Computed values

rev-vdW-DF2 predicts that Al(acac) adsorbed on Mo(110) (acac: acetylacetonate) has a longest aluminum-oxygen bond length in the adsorbate of 1.87 Å and a r(C–O) within the adsorbate of 1.41 Å. rev-vdW-DF2 predicts that Al(CH3CH(CH2)CH3)2(acac)* on Al–Sc-terminated Al3Sc(111) (acac: acetylacetonate) has a longest aluminum-oxygen bond length in the adsorbate of 1.88 Å and a longest carbon-oxygen bond length in the adsorbate of 1.45 Å.